clean Mo(110), reaction Ru(tmm)(CO)3 → Ru(tmm)(CO)2* + CO* (Ru(tmm)(CO)3 = tricarbonyl(trimethylenemethane)ruthenium) at a full inhibitor layer of trimethoxy(propyl)silane (bound by Si(nPr)(OMe)3 → SiC5H13O2* + CH2O* + ½ H2; 2.0 per nm²), 1.54 nm² cell
functional: rev-vdW-DF2//r2SCAN+rVV10
remark: not checked against measurements; from a constrained structure, not a true saddle; the inhibitors move aside, over an unknown barrier; the top may be a constrained point on the way into the layer
transition-state energy (relative to the separated reactants): 0.74 eV
shift of the transition-state energy by the inhibitor (inhibited less uninhibited surface, each at its best site): 5.49 eV

Ti(CH3NCH2)(N(CH3)2) adsorbed on Si-terminated C49-TiSi2(021) (axes a < c < b)
functional: rev-vdW-DF2
remark: this method missed its lab check
formation energy (against Ti(s), CH4(g), NH3(g) and H2(g)): 1.29 eV

the gas-phase dissociation TaCl2Br → TaCl2 + Br
functional: r2SCAN-D4//ωB97X-D3(BJ)
remark: not checked against measurements; a ground state's spin is unsure
bond dissociation energy at 0 K: 4.16 eV

rhodium aluminide (Pm-3m), free-standing [111] nanowire (d = 0.81 nm), 20 atoms per repeat, as Al10Rh10, 300 K, current along the wire
functional: PBEsol + non-self-consistent spin-orbit coupling on rescaled r2SCAN geometries
remark: not checked against measurements
ballistic conductance: 3.44 G₀
ballistic conductance per cross-sectional area: 0.522 ×10¹⁵ S/m²
ratio to the bulk's ballistic conductance per area: 1.22
ratio to the bulk's conductivity (at the same constant relaxation time): 0.659